{"formula": "aqueous [Ga(C3H2O4)2(H2O)2]⁻", "case": "octahedral, singlet, ligand bound by 4 carboxyl O; ligand, in any protonation state: malonate", "xc": "B3LYP-D4/C-PCM with no outer waters", "shortest bond length from Ga to the ligand's carboxyl O [Å]": 1.941, "longest bond length from Ga to the ligand's carboxyl O [Å]": 1.953, "bond length from Ga to water [Å]": 2.091}